r²SCAN gives the (010) surface of AlGeVO5 [Pnma] a surface energy of 0.83 J/m2.
PBEsol predicts that AcAs₂Ni₂(113) [Pnma] (spin-unpolarized) has a surface energy of 1.23 J/m2.
r²SCAN gives As₂BeSi₃(116) [I4̄m2] a surface energy of 1.22 J/m2.
r²SCAN gives CuGaTe₄Zn₂(201) [P222₁] (remark: may be polar) a surface energy of 0.41 J/m2.
r²SCAN gives W5Si3-type Si₃V₅(211) a surface energy of 2.61 J/m2.
r²SCAN predicts that the (10-11) surface of Zn6Ga2O9 [P-31m] has a surface energy of 1.10 J/m2.
r²SCAN predicts that cubic double perovskite FeMoO₆Sr₂(111) has a surface energy of 1.19 J/m2.
r²SCAN predicts that O₆VW₂(210) [P4₂/mnm] has a surface energy of 1.43 J/m2.
r²SCAN predicts that BaCaCl₂H₄Sr(107) [P4/nmm] has a surface energy of 0.46 J/m2.
r²SCAN gives BO₆Sc₃(011) [Pnma] a surface energy of 1.48 J/m2.
r²SCAN gives Ba₆Pt₅Te₁₆(102) [C2/m] (remark: may be polar) a surface energy of 0.35 J/m2.
r²SCAN predicts that O₆Ti₂Zr(113̄) [P1] has a surface energy of 1.21 J/m2.
r²SCAN gives CoGaNb₄(110) [P4/mcc] (spin-unpolarized) a surface energy of 2.61 J/m2.
r²SCAN predicts that Cu₂Ni₃Sc(130) [Cmmm] (spin-unpolarized) has a surface energy of 1.93 J/m2.
r2SCAN+rVV10 gives Bi₅Er₈Pb₃Te₂₄(001) [Cm] a surface energy of 0.18 J/m2.
r²SCAN predicts that Pd₅Tl₃(301̄) [C2/c] has a surface energy of 0.95 J/m2.
r²SCAN predicts that Ge₂Ir₂MgPt(103) [Pnma] (remark: perhaps lowered by a distortion) has a surface energy of 1.33 J/m2.
r²SCAN gives Ge₃Mo₄Ni(110) [I4/mcm] (spin-unpolarized) a surface energy of 1.98 J/m2.
r²SCAN predicts that AlBeCo₂(311) [Fm3̄m] (spin-unpolarized) has a surface energy of 3.06 J/m2.
r²SCAN gives Ca₂GaO₆Ta(112̄) [P2₁/c] a surface energy of 1.45 J/m2.
r2SCAN+rVV10 gives the (10-11) surface of Au2InBi2 [P63/mmc] a surface energy of 0.65 J/m2.
r2SCAN+rVV10 predicts that B₆ErHoRe(010) [Pbam] has a surface energy of 2.82 J/m2.
r2SCAN+rVV10 predicts that N₂TiZn(011̄2) [P3m1] has a surface energy of 1.66 J/m2.
r2SCAN+rVV10 gives Cd₃SSeTe(112̄0) [P3m1] a surface energy of 0.40 J/m2.
r²SCAN gives Al₂CaS₄(301) [Pnma] a surface energy of 0.53 J/m2.
r2SCAN+U+rVV10 gives BFHO₄V(001) [P1̄] a surface energy of 0.17 J/m2.
r2SCAN+rVV10 predicts that AgH₂O₄V(101) [C2/c] (remark: perhaps lowered by a distortion) has a surface energy of 0.34 J/m2.
r²SCAN predicts that the (001) surface of Li6O2Te [Pnma] has a surface energy of 0.69 J/m2.
r²SCAN gives Ni₂Rh₃Ta₁₀(201) [Pnnm] (spin-unpolarized) a surface energy of 2.86 J/m2.
r²SCAN gives B₂Ba₃N₄(100) [Pm3̄m] (remark: may be polar) a surface energy of 0.84 J/m2.
r²SCAN gives the (101) surface of Ce2Ni4Al3 [Cmce] (no spin) a surface energy of 1.45 J/m2.
r²SCAN gives FHOZn(011) [Pnma] a surface energy of 0.56 J/m2.